Calculated properties

crystal	space group	case	method	ionization potential (IP) [eV]
SrMoO4	P21/c	(001) surface, 3.5 Å film	PBEsol	7.22
half-Heusler VRuSb	-	(110) facet, 8.4 Å film	HSE06	4.69